Computed values

LAK on r²SCAN geometries run on amorphous In-Ga oxide (In:Ga = 2:1), Ga atom (bonded to 4 O; to 5 O without the defect; 3.24 Å from the defect) at two interstitial H from a split H2 (charge 0; as one H on metal and a hydroxyl; the metals nearest to either H are In at 1.7 Å, Ga at 2.5 Å, In at 2.7 Å, In at 2.8 Å and In at 3.0 Å) (remark: such values missed their lab check; a learned potential made the glass) finished: ⁷¹Ga quadrupolar coupling constant C_Q = 12.7 MHz